Calculated properties

We ran r2SCAN+rVV10 on polar o-ZrO2 with 3.12% of the cations replaced by Be and 1.56% of the O sites left vacant as compensation ((001) thin film under 0% biaxial strain, one quasirandom Zr31BeO63 supercell) and found that its mean Born effective charge of Be is 1.99 e, its mean Born effective charge of Zr is 5.36 e and its mean Born effective charge of O is -2.67 e.